TPSS gives Ge3Si (space group P-4m2, No. 115) (sheared by +3% between the [100] and [001] axes) a ΔE vs. the undeformed cell of 4.002 meV atom⁻¹ and a shear stress of 1.865 GPa.
rigid-ion Morse (force field) predicts that Mg6ZnO7 (magnesium zinc oxide) (space group R-3m, No. 166) (+0.8% strain applied along the [0001] axis) has a ΔE vs. the undeformed cell of 0.503 meV atom⁻¹ and a uniaxial stress (tension positive) of 2.143 GPa.
r2SCAN predicts that Hf3TiO8 (hafnium titanium oxide) (space group P-43m, No. 215) (remark: without LO-TO splitting) has a top zone-centre optical mode of 750 cm⁻¹.
PBE gives Y2InN3 (yttrium indium nitride) (space group I4/mmm, No. 139) a mass per unit volume of 6.499 g/cm³, a mean NN distance of 2.382 Å, an a-axis lattice constant of 3.441 Å, a c of 14.44 Å and an average distance from the Y site to its 6 nearest neighbors of 2.424 Å.
PBE+D3(BJ) predicts that InB5N4P2 (space group Cm, No. 8) has an average distance from the In site to its 3 nearest neighbors of 2.048 Å.
LDA gives ZrSi3C2Ge2 (space group P3m1, No. 156) (remark: doubtful: it includes the strain energy of another functional's geometry) a ΔEf of 0.1 eV atom⁻¹.
r2SCAN predicts that WMoS4 (tungsten molybdenum sulfide) (space group P-6m2, No. 187) (-2% strain applied along the [11-20] axis) has a calculated minimum direct band gap of 1.802 eV. In experiments on unstrained Mo0.5W0.5S2 (alloy, P63/mmc), the smallest direct gap is 1.86 eV (300 K, A exciton transition energy, exciton binding not added).
LDA gives CaHfNi2C2 (space group P-4m2) a bulk modulus of 146 GPa.